[MACE-MPA-0 (machine-learned potential)] SrIrNiB2 [I-4m2, No. 119] (remark: without LO-TO splitting): top optical phonon = 529 cm-1
[r²SCAN] InGaB2P3Sb [Cm, No. 8]: density of states within about 0.2 eV of the Fermi level = 0.102 states/eV per atom
[GGA-PBEsol] Sr3Mg2Cu2As4 [P-3m1]: lowest optical phonon at the zone centre (negative if imaginary) = 55.36 cm⁻¹, mean lattice thermal conductivity at 300 K = 4.230 W/(m K), lattice thermal conductivity across the c axis at 300 K = 4.757 W/(m K), lattice thermal conductivity along the c axis at 300 K = 3.176 W/(m K), mean lattice thermal conductivity at 300 K with a single isotope of each element = 4.271 W/(m K)
[r2SCAN-L] C6Br4O6Ru2 [C2/m, No. 12], at 1 GPa: calculated smallest direct gap = 2.374 eV